First-principles data

Q: What does r²SCAN give for KBeSb in P63/mmc?
A: The lowest optical phonon at the zone centre (negative if imaginary) is 47.53 cm⁻¹.

Q: What does PET-MAD-S 1.6 (machine-learned potential) give for InAl6Sb3As4 in C2/m?
A: The lowest optical phonon at the zone centre (negative if imaginary) is 38.99 cm⁻¹.